## InGaZnO4 in a low-density amorphous state at 5.24 g/cm³, O atom (bonded to 2 In, 1 Ga and 1 Zn at 1.93 to 2.39 Å), defect-free, melt-quenched sample 7
r2SCAN with semicore states results
remark: such values missed their lab check; a learned potential made the glass
nuclear quadrupole coupling constant C_Q of ¹⁷O: 2.36 MHz